| Formula | Symmetry | Method | Bare intraband plasma frequency ħω_p [eV] | Energy of the lowest-lying plasmon [eV] | Plasmonic quality factor −ε_1/ε_2 at 633 nm | Solar absorptance of an opaque sample [%] | Daylight transmittance of a 10 nm film [%] | Average interband contribution to Im(ε) in the 800–2500 nm range |
|---|---|---|---|---|---|---|---|---|
| B2 YbZn | #221 | r2SCAN | 4.43 | 11.71 | 0.70 | 35 | 40 | 43 |